DFT results

Sc4Ag4Al3In (Imm2, #44) / DFT (r2SCAN) / avg. distance from Al to its 3 NNs: 2.616 Å
Ag2Al2S3Te (C2, #5) / DFT (r2SCAN) / avg. distance from Al to its 3 NNs: 2.269 Å